Computed values

crystal & case & theory & remark & H_rel (298 K, separated reactants as zero) [kJ mol⁻¹] \\
\hline
the reactant complex of the gas-phase oxidative addition NiCl2 + CH3OH → NiH(CH3O)Cl2 & triplet & ωB97M-V//ωB97X-D3(BJ) & not checked against measurements & -94.8 \\
exit-channel complex of the gas-phase RuHCl3 + AlH3 → RuH2Cl2 + AlH2Cl ligand exchange & singlet state & PW6B95-D3(BJ)//ωB97X-D3(BJ) & not checked against measurements; a ground state's spin is unsure & -294.1 \\
initial complex formed between W(NH2)Cl4 and NH3 in the gas phase before protolytic cleavage to W(NH2)2Cl3 and HCl & in the doublet electronic state & ωB97M-V//ωB97X-D3(BJ) & not checked against measurements; strong spin-orbit coupling is left out & -105.0 \\
reactant complex of the gas-phase protolysis SiH(N(CH3)2)3 + HCOOH → SiH(N(CH3)2)2(OCHO) + HN(CH3)2 & singlet state & r2SCAN-D4//ωB97X-D3(BJ) & not checked against measurements & -45.0 \\
product complex of the gas-phase protolysis Sc(Me-amd)Cp2 + CH3OH → Sc(CH3O)Cp2 + HMe-amd & singlet; HMe-amd: N,N'-dimethylacetamidine, Me-amd: N,N'-dimethylacetamidinate & r2SCAN-D4//ωB97X-D3(BJ) & not checked against measurements & -89.3 \\
ligand-exchange intermediate for PtF6(g) + SiCl4(g) → PtClF5(g) + SiCl3F(g) & triplet, whose only reacting bonds are the old Pt-F and the new Si-F & PW6B95-D3(BJ)//ωB97X-D3(BJ) & not checked against measurements; strong spin-orbit coupling is left out & -79.5 \\
exit-channel complex of the gas-phase TiHF3 + AlH3 → TiH2F2 + AlH2F ligand exchange & singlet state & ωB97M-V//ωB97X-D3(BJ) & not checked against measurements & -110.4 \\
the reactant complex of the gas-phase ligand exchange Cu(P(CH3)3)(acac) + AlCl3 → Cu(P(CH3)3)Cl + Al(acac)Cl2 & singlet; acac: acetylacetonate & PW6B95-D3(BJ)//ωB97X-D3(BJ) & not checked against measurements & -216.0 \\